Computed values

With DFT (PBE), we obtain for Al2YScO6 [#123] a theoretical density of 4.730 g/cm^3, a mean nearest-neighbour (NN) spacing of 1.991 Å, a unit-cell edge length a of 5.204 Å, a lattice parameter c of 3.679 Å and a ⟨dNN⟩ (Sc site, 12-fold coordination) of 2.594 Å. With DFT (PBE), we obtain for Mn9SmMg2 [#194] a unit-cell edge length a of 5.110 Å and a lattice parameter c of 15.63 Å.